Relaxed structures from a DFT study of these cases:
- bulk wurtzite Al0.67Sc0.33N; ordered alloy with zigzag chains of the rarer cation, stress-free
- bulk hcp Ru; stress-free
- a shorted capacitor of wurtzite Al0.67Sc0.33N (0001) between Ru(0001) electrodes; 8 cation planes thick, ordered alloy with zigzag chains of the rarer cation, hcp Ru strained to fit the film, abrupt single-domain model

They can include metastable forms, forms that only their symmetry keeps from distorting, and reference structures, such as a clean host or a free molecule. Many lattices were held, and may come from another functional. Learned potentials proposed many of the starting structures, and made any amorphous part.

A periodic stack of film and electrode (48 Al, 69 N, 78 Ru and 24 Sc atoms), relaxed in r2SCAN+rVV10 with its third lattice vector free:
219
Lattice="0 9.8101 0 -8.4546 4.9051 0 -3.0589 -1.5073 32.9179" pbc="T T T"
Al -8.427 11.445 0.039
Al -5.676 13.06 0.024
N -2.702 1.829 1.823
N -5.513 6.669 1.803
N -8.313 7.912 1.817
N -2.762 7.992 1.849
N -5.548 3.125 1.91
N -8.369 11.566 1.927
N -0.209 -0.043 2.109
N -2.93 4.905 2.074
N -5.79 9.786 2.115
Sc -0.827 4.84 2.323
Sc -6.552 4.898 2.321
Sc -3.681 9.821 2.305
Al -0.958 1.654 2.477
Al -3.763 3.237 2.461
Al -3.77 6.559 2.472
Al -6.562 8.082 2.46
Al -0.988 8.079 2.478
Al -6.587 11.483 2.488
N -1.034 1.77 4.348
N -3.837 3.11 4.343
N -3.861 6.667 4.346
N -6.662 7.98 4.335
N -1.052 7.983 4.357
N -6.655 11.574 4.366
N -6.444 4.884 4.526
N -0.767 4.866 4.525
N -3.603 9.798 4.514
Sc -8.536 4.871 4.809
Sc -2.86 4.89 4.808
Sc -5.694 9.78 4.797
Al -2.808 1.664 4.94
Al -5.619 3.214 4.928
Al -5.63 6.549 4.946
Al -8.431 8.096 4.943
Al -2.823 8.113 4.94
Al -8.439 11.459 4.928
N -2.733 1.759 6.821
N -5.547 3.105 6.817
N -5.553 6.657 6.826
N -8.358 7.996 6.823
N -2.744 8.013 6.824
N -8.368 11.571 6.816
N -8.611 4.879 6.997
N -2.957 4.885 6.986
N -5.779 9.785 7.002
Sc -6.527 4.876 7.3
Sc -0.872 4.88 7.293
Sc -3.701 9.793 7.317
Al -0.953 1.652 7.402
Al -3.768 3.212 7.397
Al -3.77 6.555 7.4
Al -6.582 8.109 7.41
Al -0.958 8.107 7.4
Al -6.587 11.465 7.398
N -1.026 1.755 9.286
N -3.84 3.108 9.279
N -3.843 6.654 9.28
N -6.657 8.013 9.299
N -1.029 8.009 9.287
N -6.66 11.562 9.292
N -6.443 4.876 9.485
N -9.245 9.79 9.458
N -3.625 9.791 9.519
Sc -8.527 4.882 9.797
Sc -2.871 4.882 9.794
Sc -5.709 9.789 9.809
Al -2.802 1.672 9.878
Al -5.614 3.2 9.87
Al -5.619 6.554 9.865
Al -8.448 8.114 9.864
Al -2.809 8.095 9.874
Al -8.447 11.464 9.87
N -5.539 6.652 11.742
N -8.372 8.019 11.742
N -2.715 1.776 11.759
N -5.527 3.092 11.752
N -2.731 7.99 11.751
N -8.371 11.566 11.755
N -8.605 4.889 12.004
N -2.948 4.879 11.963
N -5.775 9.784 12.068
Sc -6.491 4.871 12.248
Sc -3.637 9.792 12.231
Al -6.606 8.06 12.328
Sc -9.325 9.786 12.313
Al -3.757 3.204 12.388
Al -9.404 6.594 12.365
Al -3.77 6.553 12.371
Al -6.603 11.506 12.353
Al -9.421 12.998 12.358
N -3.869 6.654 14.239
N -6.683 7.962 14.204
N -6.679 11.582 14.236
N -9.52 12.916 14.23
N -3.835 3.094 14.267
N -9.477 6.698 14.251
N -6.443 4.854 14.407
Sc -5.726 9.77 14.448
N -3.639 9.799 14.428
N -9.227 9.789 14.508
Sc -8.525 4.891 14.629
Sc -2.886 4.888 14.811
Al -5.645 6.54 14.845
Al -2.792 1.658 14.892
Al -5.615 3.188 14.874
Al -8.41 8.11 14.903
Al -2.846 8.1 14.862
Al -8.45 11.51 14.865
N -5.505 3.084 16.738
N -5.632 6.674 16.703
N -2.818 7.961 16.721
N -8.399 11.714 16.708
N -2.632 1.733 16.771
N -2.949 4.886 16.923
Sc -6.496 4.896 17.348
Sc -9.298 9.9 17.317
Al -3.698 3.193 17.425
Al -3.864 6.523 17.43
Sc -3.568 9.76 17.438
Al -7.022 7.721 17.547
Al -9.388 6.114 17.562
Al -9.585 12.928 17.575
Al -6.811 11.933 17.68
Ru -9.943 4.515 19.727
Ru -2.822 4.865 19.724
Ru -7.967 6.369 19.74
Ru -2.16 2.224 19.799
Ru -4.754 2.957 19.826
Ru -7.359 3.7 19.792
Ru -5.377 5.614 19.82
Ru -3.435 7.504 19.831
Ru -6.021 8.281 19.828
Ru -8.608 8.988 19.794
Ru -9.295 11.643 19.831
Ru -4.12 10.145 19.91
Ru -6.659 10.841 19.851
Ru -9.722 10.116 21.849
Ru -2.565 0.714 21.888
Ru -5.181 1.468 21.947
Ru -3.237 3.353 21.852
Ru -5.837 4.115 21.887
Ru -8.426 4.861 21.884
Ru -3.86 5.992 21.864
Ru -6.467 6.754 21.889
Ru -9.088 7.501 21.869
Ru -4.506 8.624 21.936
Ru -7.133 9.361 21.939
Ru -7.776 12.018 21.903
Ru -10.349 12.782 21.894
Ru -4.078 0.339 24.008
Ru -4.735 2.992 24
Ru -7.341 3.744 23.986
Ru -9.937 4.495 23.986
Ru -2.786 4.867 23.986
Ru -5.38 5.63 23.989
Ru -7.992 6.378 23.975
Ru -10.599 7.142 23.987
Ru -3.422 7.502 23.997
Ru -6.036 8.263 24.007
Ru -8.654 9.019 23.998
Ru -6.695 10.901 24.002
Ru -9.289 11.648 23.991
Ru -2.564 0.722 26.147
Ru -7.787 2.207 26.144
Ru -5.821 4.104 26.142
Ru -8.436 4.854 26.138
Ru -6.469 6.754 26.133
Ru -9.095 7.513 26.148
Ru -5.184 1.472 26.15
Ru -3.232 3.365 26.158
Ru -3.857 5.994 26.16
Ru -4.512 8.627 26.153
Ru -7.136 9.382 26.155
Ru -9.736 10.146 26.165
Ru -10.366 12.778 26.161
Ru -4.076 0.343 28.249
Ru -7.346 3.705 28.233
Ru -5.363 5.649 28.239
Ru -7.994 6.387 28.21
Ru -6.695 1.078 28.283
Ru -4.744 2.985 28.29
Ru -9.954 4.492 28.275
Ru -2.793 4.867 28.32
Ru -10.628 7.149 28.285
Ru -3.402 7.508 28.315
Ru -6.033 8.264 28.26
Ru -8.653 9.017 28.292
Ru -9.278 11.644 28.313
Ru -5.891 4.218 30.237
Ru -8.359 4.87 30.197
Ru -6.506 6.736 30.225
Ru -5.161 1.402 30.298
Ru -7.663 2.156 30.334
Ru -11.026 5.641 30.346
Ru -9.133 7.393 30.269
Ru -4.495 8.712 30.277
Ru -7.092 9.301 30.34
Ru -10.232 3.024 30.393
Ru -3.344 3.378 30.414
Ru -3.899 6.067 30.354
Ru -9.727 10.129 30.378
N -4.146 0.278 32.115
N -6.928 5.171 32.061
N -9.719 6.462 32.174
N -6.964 1.685 32.333
N -4.129 6.412 32.397
N -9.72 10.084 32.446
N -9.627 3.365 32.647
N -3.755 3.347 32.659
N -6.701 8.327 32.656
Sc -5.866 3.385 32.786
Sc -3.233 8.247 32.83
Sc -8.784 8.304 32.829
Al -5.916 0.201 32.866
Al -8.721 5.011 32.855
Al -11.48 6.578 32.869
Al -5.908 6.61 32.894

A periodic stack of film and electrode (48 Al, 69 N, 78 Ru and 24 Sc atoms), relaxed in r2SCAN+rVV10 with its third lattice vector free:
219
Lattice="0 9.8101 0 -8.4546 4.9051 0 -3.3849 -1.5897 32.8102" pbc="T T T"
Al -2.729 8.135 0.042
Al -0.041 6.601 0.069
N -2.629 1.901 1.739
N -5.506 6.778 1.738
N -8.304 7.993 1.683
N -5.473 3.043 1.771
N -2.663 7.974 1.892
N -8.313 11.598 1.909
N -8.572 4.93 2.149
N -3.048 4.919 2.141
N -5.747 9.795 2.076
Sc -3.617 9.841 2.25
Sc -6.44 4.896 2.26
Sc -0.906 4.9 2.266
Al -6.581 8.135 2.442
Al -0.903 1.729 2.465
Al -3.749 3.205 2.491
Al -3.773 6.625 2.499
Al -0.903 8.128 2.506
Al -6.543 11.465 2.473
N -1.01 1.831 4.317
N -3.826 3.097 4.34
N -6.669 8.011 4.301
N -6.62 11.589 4.338
N -6.366 4.902 4.441
N -3.849 6.728 4.353
N -0.987 8.035 4.368
N -0.779 4.914 4.46
N -3.552 9.827 4.452
Sc -8.464 4.93 4.779
Sc -2.869 4.918 4.801
Sc -5.639 9.796 4.793
Al -2.774 1.676 4.946
Al -5.598 3.228 4.944
Al -5.619 6.583 4.941
Al -8.43 8.164 4.941
Al -2.775 8.158 4.934
Al -8.411 11.478 4.927
N -2.704 1.784 6.817
N -5.53 3.136 6.817
N -5.544 6.687 6.813
N -2.713 8.046 6.812
N -8.35 8.052 6.812
N -8.345 11.583 6.808
N -8.564 4.918 6.959
N -2.948 4.915 6.968
N -5.747 9.811 6.959
Sc -0.87 4.916 7.346
Sc -3.673 9.819 7.35
Al -0.919 1.683 7.41
Al -3.744 3.237 7.41
Sc -6.496 4.909 7.356
Al -3.752 6.592 7.403
Al -6.566 8.147 7.411
Al -0.921 8.144 7.393
Al -6.561 11.483 7.402
N -0.997 1.78 9.291
N -3.818 3.135 9.291
N -3.824 6.692 9.286
N -6.64 8.044 9.289
N -0.999 8.042 9.281
N -6.637 11.587 9.285
N -6.413 4.911 9.505
N -9.238 9.815 9.499
N -3.595 9.819 9.495
Sc -8.501 4.909 9.849
Sc -2.871 4.915 9.843
Sc -5.681 9.816 9.846
Al -2.777 1.69 9.9
Al -5.6 3.222 9.899
Al -5.601 6.601 9.902
Al -8.417 8.132 9.903
Al -2.78 8.134 9.895
Al -8.418 11.5 9.895
N -2.698 1.789 11.776
N -5.521 3.119 11.775
N -5.521 6.704 11.778
N -8.333 8.029 11.78
N -2.702 8.035 11.772
N -8.337 11.6 11.773
N -8.57 4.911 12.007
N -2.943 4.914 12.004
N -5.758 9.814 12.001
Sc -6.462 4.913 12.303
Sc -9.288 9.813 12.302
Sc -3.659 9.818 12.314
Al -3.749 3.215 12.395
Al -9.383 6.604 12.405
Al -3.75 6.61 12.401
Al -6.564 8.129 12.415
Al -6.567 11.502 12.404
Al -9.386 13.027 12.398
N -3.832 3.107 14.265
N -9.465 6.71 14.28
N -3.834 6.72 14.274
N -6.643 8.026 14.3
N -6.65 11.607 14.279
N -9.473 12.916 14.268
N -6.372 4.918 14.455
N -9.205 9.802 14.451
N -3.589 9.822 14.464
Sc -8.485 4.905 14.723
Sc -2.862 4.911 14.717
Sc -5.682 9.822 14.793
Al -2.784 1.688 14.897
Al -5.597 3.23 14.891
Al -5.591 6.594 14.913
Al -8.418 8.131 14.913
Al -2.786 8.144 14.899
Al -8.427 11.486 14.891
N -2.71 1.8 16.781
N -5.532 3.113 16.775
N -8.574 4.905 16.804
N -2.968 4.91 16.805
N -5.518 6.702 16.822
N -8.346 8.021 16.824
N -2.72 8.051 16.78
N -8.371 11.579 16.772
N -5.793 9.819 16.944
Sc -6.515 4.895 17.314
Sc -9.381 9.805 17.317
Sc -3.7 9.84 17.343
Al -3.739 3.271 17.395
Al -9.369 6.531 17.383
Al -3.714 6.562 17.388
Al -6.559 8.154 17.424
Al -6.593 11.48 17.408
Al -9.373 13.076 17.365
Ru -5.364 7.049 19.826
Ru -8.022 7.82 19.827
Ru -6.017 9.751 19.753
Ru -4.081 1.842 19.911
Ru -6.69 2.576 19.917
Ru -2.156 3.661 19.922
Ru -4.704 4.425 19.912
Ru -7.351 5.171 19.945
Ru -9.94 5.941 19.929
Ru -2.767 6.319 19.919
Ru -3.39 8.951 19.938
Ru -8.646 10.516 19.932
Ru -9.289 3.299 19.968
Ru -4.522 0.266 21.942
Ru -6.467 8.219 21.88
Ru -2.563 2.161 21.969
Ru -5.164 2.923 21.973
Ru -7.765 3.683 22.03
Ru -10.374 4.43 22.029
Ru -3.214 4.819 21.977
Ru -5.832 5.579 21.953
Ru -8.425 6.34 21.986
Ru -3.877 7.44 21.978
Ru -9.055 8.972 21.956
Ru -7.094 10.852 21.968
Ru -9.71 11.609 22.018
Ru -4.079 1.79 24.083
Ru -6.681 2.551 24.093
Ru -9.283 3.316 24.117
Ru -4.736 4.45 24.071
Ru -7.333 5.206 24.089
Ru -9.931 5.964 24.1
Ru -2.778 6.335 24.086
Ru -5.396 7.103 24.071
Ru -7.969 7.847 24.076
Ru -10.577 8.593 24.078
Ru -3.442 8.982 24.09
Ru -6.028 9.72 24.075
Ru -8.621 10.482 24.085
Ru -5.154 2.922 26.224
Ru -7.748 3.675 26.24
Ru -10.389 4.443 26.24
Ru -3.225 4.807 26.211
Ru -5.804 5.588 26.217
Ru -8.428 6.335 26.241
Ru -11.029 7.051 26.234
Ru -3.887 7.473 26.234
Ru -6.469 8.232 26.233
Ru -9.056 8.964 26.228
Ru -9.707 11.609 26.228
Ru -4.531 0.289 26.276
Ru -7.099 10.852 26.259
Ru -9.28 3.33 28.339
Ru -4.738 4.447 28.329
Ru -7.321 5.205 28.304
Ru -10.586 8.557 28.297
Ru -8.601 10.516 28.336
Ru -11.247 11.25 28.282
Ru -3.448 -0.814 28.392
Ru -4.077 1.78 28.389
Ru -6.653 2.549 28.403
Ru -9.924 5.943 28.389
Ru -5.418 7.126 28.353
Ru -7.98 7.845 28.365
Ru -6.034 9.749 28.444
Ru -3.148 4.818 30.258
Ru -5.848 5.582 30.346
Ru -3.929 7.358 30.345
Ru -9.151 9.068 30.319
Ru -9.75 11.633 30.284
Ru -7.752 3.739 30.359
Ru -10.943 7.047 30.421
Ru -5.032 2.991 30.458
Ru -10.349 4.381 30.494
Ru -8.413 6.29 30.483
Ru -6.571 8.237 30.512
Ru -7.183 1.156 30.625
Ru -4.51 0.291 30.663
N -7.198 5.13 32.053
N -10.131 9.908 32.1
N -4.325 6.541 32.314
Al -3.608 1.735 32.635
N -9.862 3.284 32.641
Al -6.199 0.078 32.666
N -4.452 3.423 32.709
Al -8.998 4.949 32.698
Sc -9.046 8.105 32.73
N -6.962 8.179 32.724
Al -9.013 11.352 32.711
Sc -3.469 -1.448 32.804
Sc -6.451 3.244 32.8
